First-principles data

tetragonal strontium stannate was studied in the study of doping limits (r2SCAN, against HSE06's band edges), where its n-type doping limit below the conduction-band bottom equals -0.91 eV and its p-type doping limit above the valence-band top equals 1.03 eV. In4Se3S2 (C2/m) was studied in HSE06 hybrid DFT, where its computed least direct gap equals 1.90 eV and its computed band gap with spin-orbit coupling equals 1.62 eV.